formula; space group; system; functional; remark; result
Lu2ZnSb; No. 38; -; rSCAN; doubtful: it includes the strain energy of another functional's geometry; enthalpy of formation -0.72 eV atom⁻¹
Ga3SeP2; No. 71; -; r²SCAN; -; volume per atom 17.8 Å3/atom
ordered Sn0.4375Ge0.375Si0.1875; No. 6; -; r²SCAN; -; average distance from Si to its 4 nearest neighbors 2.488 angstrom
CrNb2CN2; No. 71; biaxially strained by +3% in the (010) plane, cell otherwise fixed; PET-OMat-S (machine-learned potential); -; "highest Γ-point phonon frequency of the simulation cell 652.7 cm⁻¹; strain energy 28.58 meV per atom; average in-plane stress (tensile positive) 12.63 GPa"
VCuAl; P4/nmm; -; OFR2; -; calculated band gap 0.00 eV
BaSrSeSO8; No. 156; (10-10)-plane biaxial strain: +1%; r²SCAN; -; "strain energy 0.704 meV per atom; average in-plane stress (tensile positive) 0.653 GPa"
Fr5CuO2Te; No. 123; (110)-plane biaxial strain: -2%; PET-MAD-S 1.6 (machine-learned potential); -; volume per atom 38.3 Å3/atom
Al3PAsSb; P3m1; -; LDA; -; "harmonic average of the effective mass of holes over crystal directions 0.250 m0; GH 38.14 GPa; VRH-averaged elastic modulus E 97.10 GPa; elastic stiffness coefficient c11 128.6 GPa; elastic stiffness coefficient c12 44.81 GPa"
ZnAsSe2S; P-1; -; r2SCAN+D3(BJ); -; "density ρ 4.844 g/cm3; average nearest-neighbor distance 2.301 angstrom; cell parameter a 6.233 angstrom; cell length b 6.299 angstrom; c lattice constant 7.538 angstrom; ⟨dNN⟩ (As site, 4-fold coordination) 2.300 angstrom"
SnHg2TeSSe; No. 4; under 2 GPa pressure; r²SCAN; -; calculated band gap 0.00 eV
TiAgCo4; F-43m; -; MACE-MPA-0 (machine-learned potential); -; enthalpy of formation -0.05 eV atom⁻¹
MgZn2PBr3; Pm; -; GGA-PBEsol; -; calculated band gap 1.78 eV
In7P4Sb3; No. 160; -; r²SCAN; -; volume per atom 29.6 Å3/atom
CaAl2TiO6; No. 148; -; PET-OMat-S (machine-learned potential); -; bulk modulus B0 121 GPa
NiAs-type ScTe; No. 194; (11-20)-plane biaxial strain: +2%; HISS; -; calculated band gap 0.00 eV
Sr4PN3; No. 8; -; GGA-PBEsol; -; "N(E) within ~0.4 eV of EF 0.553 states/eV per atom; GH 21.15 GPa; VRH-averaged elastic modulus E 52.54 GPa; highest Γ-point phonon frequency of the simulation cell 1520 cm⁻¹; νH 0.242; longitudinal wave velocity of the polycrystalline aggregate 4.099 km s⁻¹"